monoclinic Cd2HgSeTe2 (space group Cm), (010) slab, 4.5 Å film | PBEsol | electron affinity (EA): 3.65 eV
monoclinic MgHf3ZrN5 (space group Cm) | PBEsol | computed band-gap energy: 0.00 eV
orthorhombic Ag2SiSe3 (space group Cmc21), (010) slab, 10.8 Å film | HSE06 | mean nearest-neighbour (NN) spacing: 2.361 angstrom | slab thickness d between the centres of the outermost atoms: 9.168 angstrom | min. internuclear distance: 2.164 angstrom
tetragonal YZn2Ga2 (space group P4/nmm), Va_Ga (q = 0) (4-fold site), 30-atom cell | r2SCAN | electronic density of states near the Fermi level (within about 0.4 eV): 0.287 states/eV per atom